DFT results

| Crystal | Case | Theory | Remark | Result |
|---|---|---|---|---|
| aqueous [MoF3(OH)3]²⁻ | octahedral, triplet | B3LYP-D4/C-PCM with 12 explicit outer waters | a species may have a lower form | average molybdenum–fluorine bond length 2.046 Å; mean bond length ⟨Mo–OH⟩ 1.986 Å; number of H-bonds donated to outer-shell waters 3; total number of HBs accepted from the outer solvating waters 9 |
| [MoF6]³⁻(aq) | octahedral coordination, spin quartet | B3LYP-D4/C-PCM with 12 explicit outer waters | - | average molybdenum–fluorine bond length 2.076 Å; number of H-bonds donated to outer-shell waters 0.00; total number of HBs accepted from the outer solvating waters 10 |